Calculated properties

Y2Pt3Cu (P63/mmc), Zr substituting for Y, 1 in 12 | GGA-PBEsol | substitution energy 0.80 eV
SrPd₂Sb₂ (P4/nmm), (1 0 0) face, film thickness 13.9 Å | HSE | workfunction 4.14 eV
Zr4Co7Ge6 (Im-3m), Ni substituting for Ge, 1 in 12 | r²SCAN | average DOS within approximately ±0.4 eV of the Fermi level 0.490 states/eV per atom
Zr₆AlAs₂, thin (10-10)-oriented layer, film thickness ~13 Å, plane indexed on the ordered lattice, Hf replacing the outermost Zr atoms | HSE | calculated band-gap energy 0.00 eV
NbIrNiZn (I-4m2), substitutional Li impurity at the Ni site, substituted fraction x = 1/8 | HSE (remark: doubtful: the average over energy may be far from the value at the Fermi level itself, and can even change the other way) | average DOS within approximately ±0.4 eV of the Fermi level 0.266 states/eV per atom
AuBi, thin (10-10)-oriented layer, approximately 12 Å thick, with Sb on the outermost Bi sites | LDA | workfunction 4.59 eV
Sc₂WBiO₈ (Cmmm), neutral Sc vacancy, relative to the pure elements, supercell of 24 atoms | GGA-PBEsol | E_form 12.67 eV
In3AlN3P (P3m1), O substituting for N (next to 1 Al), 1 in 12 | GGA-PBEsol | substitution energy -2.00 eV